Computed values

According to PET-OMat-S (machine-learned potential), trigonal ordered HgS0.5Te0.375Se0.125 in P3m1 has an elastic constant C44 of 10.89 GPa.
At the LDA level, ZrPtGe in F-43m shows an elastic constant C44 of 82.08 GPa.
According to SevenNet-l3i5 (machine-learned potential), Ga2AsSb in P3m1 has an elastic constant C44 of 19.81 GPa, a Poisson's ratio (Hill average) of 0.285, a Vickers hardness (empirical estimate) of 3.357 GPa, a longitudinal speed of sound in a polycrystal of 3.760 km/s, a transverse speed of sound in a polycrystal of 2.061 km/s and an elastic Debye temperature of 229.0 K.
At the MACE-MPA-0 (machine-learned potential) level, hexagonal SnTa3Se6 in P63/mcm shows an elastic constant C44 of 23.89 GPa, a Poisson's ratio (Hill average) of 0.270, a longitudinal speed of sound in a polycrystal of 3.590 km/s, a transverse speed of sound in a polycrystal of 2.015 km/s and an elastic Debye temperature of 230.7 K.
According to PET-OMat-S (machine-learned potential), hexagonal AlInGe in P63/mmc (remark: doubtful: it relaxed to a cell whose proportions differ from the given one's by over 8%) has an elastic constant C44 of 7.23 GPa, a Poisson's ratio (Hill average) of 0.401, a longitudinal speed of sound in a polycrystal of 3.071 km/s, a transverse speed of sound in a polycrystal of 1.246 km/s and an elastic Debye temperature of 146.4 K.
At the LDA level, rhombohedral PbZnSTe in R3m (remark: doubtful: it relaxed to a cell whose proportions differ from the given one's by over 8%) shows an elastic constant C44 of 28.48 GPa, a Poisson's ratio (Hill average) of 0.342, a longitudinal speed of sound in a polycrystal of 3.570 km/s, a transverse speed of sound in a polycrystal of 1.750 km/s and an elastic Debye temperature of 203.9 K.
At the MACE-MPA-0 (machine-learned potential) level, HfCrTiN3 in P3m1 (remark: not the ground state) shows an elastic constant C44 of 122.6 GPa, a Poisson's ratio (Hill average) of 0.296, a longitudinal speed of sound in a polycrystal of 6.640 km/s, a transverse speed of sound in a polycrystal of 3.573 km/s and an elastic Debye temperature of 555.5 K.
According to PBE, cubic Al2CoCu in Fm-3m has an elastic constant C44 of 109.5 GPa, a Drude plasma energy (mean over directions) of 6.099 eV, a resistivity times mean free path, ρλ (mean over directions) of 8.017 10⁻¹⁶ Ω m², a Poisson's ratio (Hill average) of 0.311, a longitudinal speed of sound in a polycrystal of 6.284 km/s and a transverse speed of sound in a polycrystal of 3.288 km/s.